1. Sm(OH)2Cl in Pnma, negative charge carriers (e⁻): HSE06 thermoelectric power at 900 K and a carrier density of 1e+18 cm⁻³ -637 uV/K, thermoelectric power at 900 K and a carrier density of 1e+19 cm⁻³ -440 uV/K, thermoelectric power at 900 K and a carrier density of 1e+20 cm⁻³ -248 uV/K, thermoelectric power at 900 K and a carrier density of 1e+21 cm⁻³ -94 uV/K